First-principles data

BLYP predicts that an isolated sheet of VOBr (biaxially strained in plane by -0.75%) has a computed bandgap of 0.00 eV.

As measured, unstrained BaZrO3 (cubic, Pm-3m) has a density of 6.26 g/cm³ (theoretical density). LDA gives cubic BaZrO3 ((001) in-plane biaxial strain of +0.75%) a density of 6.303 g cm⁻³, a mean nearest-neighbor separation of 2.257 Å, a shortest Zr–neighbor distance in the first coordination shell of 2.073 Å, a longest Zr bond length in the first coordination shell of 2.096 Å and a strain along the (001) plane normal of -0.369 %.